First-principles data

compound, space group, functional, remark, result, experiment
NbHTeS, R3m, r2SCAN+rVV10, -, average volume per atom 17.7 Å3/atom, -
K₅AuF₈, I-4, DFT (r2SCAN), -, energy above the hull (EAH) 51 meV/atom; E_coh 3.52 eV/atom; density 3.69 g/cm3; ΔEf with SOC -2.473 eV/atom, -
C₆H₉N₂O₅P, Cc, r2SCAN+rVV10 shifted to the HSE06 gap, -, refractive index n (λ → ∞) 1.66; high-frequency dielectric constant 2.74; refractive index at 589 nm 1.68; long-wavelength refractive-index anisotropy 0.229; optical birefringence at 589 nm 0.251; Abbe number 33, -
BaAl₂P₂, P2₁/c, DFT (r2SCAN), -, occupation n_5p per Ba atom 6.0; band center ε_5p − E_VBM of occupied Ba states -13.60 eV; occupation n_3p per Al atom 1.9; occupation n_3p per P atom 4.3; band center ε_3p − E_VBM of occupied P states -2.68 eV, -
MnRhP₂, Pmc2₁, DFT (r2SCAN), -, average volume per atom 13.4 Å3/atom, -
DyFeO₃ orthoferrite, -, r2SCAN+U, 4f levels left out, energy above the hull (EAH) 0.0 meV/atom; density 7.87 g/cm3; net magnetisation without the 4f contribution 0.00 μB per formula unit, "density 7.816 g/cm³ (single crystal, X-ray density, X-ray diffraction)"
HfZr₁₂In₃, P4/mmm, DFT (r2SCAN), -, interband contribution to ε2 at 0.5 eV 85; interband contribution to ε2 at 0.75 eV 69; interband contribution to ε2 at 1 eV 50; interband contribution to ε2 at 1.25 eV 42; interband contribution to ε2 at 1.5 eV 30; interband contribution to ε2 at 2 eV 22, -
MnN, P-1, DFT (r2SCAN), -, ⟨q_Bader⟩(Mn) 1.50 e; ⟨q_Bader⟩(N) -1.50 e, -
La₂RhSe, Cmcm, r2SCAN+rVV10, -, formation energy per atom -1.45 eV/atom, -
Co₃Te₄, C2/m, DFT (r2SCAN), -, cobalt 3d density of states at the Fermi energy per eV per cobalt atom 0.44; tellurium 5s density of states at the Fermi energy per eV per tellurium atom 0.012; tellurium 5p density of states at the Fermi energy per eV per tellurium atom 0.22, -
Tb₂RhSi₃, P6₃/mmc, DFT (r2SCAN), "metallic, and in good metals electrons carry most of the heat", ratio of bulk modulus to shear modulus 1.48; longitudinal sound velocity vL 5.43 km/s; shear sound velocity 3.24 km/s; mean acoustic wave velocity 3.58 km/s; ΘD 399 K; minimum phonon thermal conductivity 0.93 W m-1 K-1, -
Sr2Y2Sn2O, I4/mmm, DFT (r2SCAN), -, ⟨q_Bader⟩(Sr) 1.37 e; ⟨q_Bader⟩(Y) 1.66 e; ⟨q_Bader⟩(Sn) -2.26 e; ⟨q_Bader⟩(O) -1.54 e, -